Calculated properties

Formula  Space group  Case  Functional  Average electron effective mass [m₀]
selenium  P3$_1$21  +1.5% isotropic strain within the (0001) plane  SCAN  0.14